Computed values

Hf$_{2}$AlSi$_{3}$ [Amm2]
functional: r²SCAN
reflectance at 450 nm: 50 %
reflectance at 550 nm: 49 %
reflectance at 633 nm: 48 %
reflectance at 650 nm: 48 %

La$_{8}$In$_{2}$Bi [C2/m]
functional: r²SCAN
reflectance at 450 nm: 55 %
reflectance at 550 nm: 63 %
reflectance at 633 nm: 65 %
reflectance at 650 nm: 65 %

Rh$_{5}$Ir$_{6}$Zn [Immm]
functional: r²SCAN
reflectance at 450 nm: 75 %
reflectance at 550 nm: 78 %
reflectance at 633 nm: 79 %
reflectance at 650 nm: 79 %

YPtIn$_{2}$ [Cmcm]
functional: r²SCAN
reflectance at 450 nm: 52 %
reflectance at 550 nm: 53 %
reflectance at 633 nm: 57 %
reflectance at 650 nm: 57 %

Ca$_{2}$Mg$_{2}$Cu$_{3}$ [C2/m]
functional: r²SCAN
reflectance at 450 nm: 58 %
reflectance at 550 nm: 73 %
reflectance at 633 nm: 77 %
reflectance at 650 nm: 77 %

RhO2 [P42/mnm]
functional: r²SCAN
reflectance at 450 nm: 37 %
reflectance at 550 nm: 26 %
reflectance at 633 nm: 22 %
reflectance at 650 nm: 23 %

Mn$_{2}$VGe [Fm$\bar{3}$m]
functional: r²SCAN
reflectance at 450 nm: 50 %
reflectance at 550 nm: 53 %
reflectance at 633 nm: 56 %
reflectance at 650 nm: 56 %

Ag$_{2}$ZnSn [P4/mmm]
functional: r²SCAN
reflectance at 450 nm: 79 %
reflectance at 550 nm: 80 %
reflectance at 633 nm: 75 %
reflectance at 650 nm: 77 %

ScMgRuPt [F$\bar{4}$3m]
functional: r²SCAN
reflectance at 450 nm: 44 %
reflectance at 550 nm: 47 %
reflectance at 633 nm: 53 %
reflectance at 650 nm: 56 %

La2Pd5Ga5 [Pmmm]
functional: r²SCAN
reflectance at 450 nm: 45 %
reflectance at 550 nm: 52 %
reflectance at 633 nm: 53 %
reflectance at 650 nm: 55 %

LaRhPd [Imma]
functional: r²SCAN
reflectance at 450 nm: 52 %
reflectance at 550 nm: 54 %
reflectance at 633 nm: 60 %
reflectance at 650 nm: 60 %

Ag4AuSb [Pm]
functional: r²SCAN
reflectance at 450 nm: 62 %
reflectance at 550 nm: 71 %
reflectance at 633 nm: 71 %
reflectance at 650 nm: 72 %